Compound & Space group & System & Functional & Theoretical bandgap [eV] \\
\hline
Ti₃SrBa₂O₉ & Pm & -2.4% isotropic strain within the (001) plane & DFT (LDA) & 1.77 \\